Calculations on a neutral Te self-interstitial (Te_i) in orthorhombic ordered Hg0.25Zn0.75Te (space group Pmm2) (32-atom cell, μi = μi(pure element)) with LDA yield a defect formation energy of 2.42 eV. With r²SCAN, we obtain for neutral Mg on the Pd site (Mg_Pd) (site 1 of 5) in tetragonal MgVPd14 (space group P4/mmm) (32-atom cell, μi = μi(pure element)) (remark: doubtful) a defect formation energy of -1.61 eV. Calculations on a neutral S monovacancy (V_S) in triclinic MnC2N2S2 (space group P-1) (28-atom cell, μi = μi(pure element)) with r2SCAN+rVV10 yield a defect formation energy of 1.56 eV. Calculations on neutral Au on the Cu site (Au_Cu) in hexagonal AuCu2Sn3 (space group P63/mmc) (36-atom cell, μi = μi(pure element)) with GGA-PBEsol yield a defect formation energy of -0.19 eV. With HSE, we obtain for a neutral Br interstitial in Sr2H2BrI (space group P4mm) (24-atom cell, from the pure elements) (remark: doubtful: it includes the strain energy of another functional's geometry) a defect formation energy of 0.62 eV. Calculations on neutral Ta on the Hf site (Ta_Hf) (site 1 of 3) in orthorhombic Hf5TaRu6 (space group Immm) (24-atom cell, μi = μi(pure element)) with SCAN+rVV10 (remark: doubtful: it includes the strain energy of another functional's geometry) yield a defect formation energy of 1.37 eV. Calculations on a neutral Rh monovacancy (V_Rh) (next to 4 Mg, 6 Rh and 4 Ti) in tetragonal MgTi2Rh3 (space group P4/mmm) (24-atom cell, μi = μi(pure element)) with GGA-PBEsol yield a defect formation energy of 2.36 eV. Calculations on a neutral Sb self-interstitial (Sb_i) in orthorhombic Sc5Sb4Se (space group Immm) (30-atom cell, μi = μi(pure element)) with r²SCAN yield a defect formation energy of 3.34 eV. Calculations on a neutral Co monovacancy (V_Co) in hexagonal CoCuSn2 (space group P-6m2) (32-atom cell, μi = μi(pure element)) with GGA-PBEsol yield a defect formation energy of 0.41 eV. Calculations on a neutral Mg monovacancy (V_Mg) in orthorhombic MgIr2Sn2 (space group Pmmn) (30-atom cell, μi = μi(pure element)) with r²SCAN yield a defect formation energy of 2.40 eV. With r²SCAN, we obtain for a neutral Ge monovacancy (V_Ge) (next to 3 Ge and 1 Si) in orthorhombic ordered Ge0.75Si0.25 (space group Pmmn) (Si-rich environment, 32 atoms per supercell) a defect formation energy of 3.37 eV. With r2SCAN+rVV10, we obtain for a neutral Cu monovacancy (V_Cu) in cubic CuSnBi (space group F-43m) (24-atom cell, μi = μi(pure element)) (remark: doubtful) a defect formation energy of -0.28 eV.